Computed values

1. Y3Sc2In3N8 [Pm], -1.5% uniaxial strain along [010]: PBE mean electron effective mass 0.25 m_e
2. TmHg [Pm-3m]: r2SCAN (remark: doubtful: the average over energy may be far from the value at the Fermi level itself, and can even change the other way) density of states within about 0.2 eV of the Fermi level 3.998 states/eV per atom, mean Fermi velocity 1.136 10⁵ m/s, spin polarisation near the Fermi level -88.13 %